First-principles data

| Compound | Symmetry | Case | Method | Remark | Result |
|---|---|---|---|---|---|
| chalcopyrite As2MgSn | - | (110) facet, 8.6-Å-thick slab | DFT-LDA | doubtful: it includes the strain energy of another functional's geometry | surface energy γ 0.71 J/m2 |
| Al2Ga2SSeTe2 | P3m1 | - | PBE+D3(BJ) | - | volume per atom 26.6 Å³/atom |
| lithium bismuthate (LiBiO3) | R-3c | - | GGA-PBEsol | - | unit-cell edge length a 5.406 angstrom; unit-cell parameter c 14.25 angstrom; ρ_calc 7.289 g cm⁻³; average nearest-neighbor distance 1.947 angstrom; closest atom–atom distance 1.904 angstrom |
| 3R-MoSe2 | R3m | sheet, 1 layer | GGA-PBE | - | E_vac − E_VBM 5.31 eV |
| AsGaPTl | R3m | neutral antisite As on the Ga sublattice, pure-element reservoirs, 28-atom supercell | PET-OMAD-S (machine-learned potential) | - | defect formation enthalpy ΔHf 1.60 eV |
| ZrTa3Si2 | Pmc21 | neutral Ta vacancy (next to 4 Si, 7 Ta and 4 Zr), 24-atom cell, from the pure elements | GGA-PBE | - | defect formation enthalpy ΔHf 3.10 eV |
| boron nitride (BN) | P-6m2 | - | rVV10 | - | c44 4.88 GPa |
| CdTi | P4/nmm | (100) facet, 10.0-Å-thick slab | GGA-PBEsol | - | surface energy γ 1.54 J/m2 |
| CaCuH3 | Pm-3m | Ga replacing Cu, substituted fraction x = 1/8 | GGA-PBEsol | - | density of states N(E) averaged over approximately EF ± 0.4 eV 0.065 states/eV per atom |
| magnesium orthostannate (Mg2SnO4) | Pbam | (010) facet, 4.9-Å-thick slab | GGA-PBEsol | - | surface energy γ 1.11 J/m2 |
| ordered GaP0.5As0.5 | Pmn21 | (100) facet, 7.9-Å-thick slab | PBE+D3(BJ) | doubtful: it includes the strain energy of another functional's geometry | surface energy γ 0.82 J/m2 |
| silver(I) arsenate (Ag3AsO4) | P-43n | Sn replacing As, substituted fraction x = 1/4 | GGA-PBE | - | unit-cell edge length a 6.237 angstrom; average distance from the dopant site to its 4 nearest neighbors 1.994 angstrom; per-atom volume change ΔV/V0 0.283 % |